tetragonal KCdP (space group P4/nmm); r2SCAN; lattice constant a 4.472 Å; lattice constant c 7.745 Å; density 3.913 g/cm³; mean distance to the nearest neighbour 2.944 Å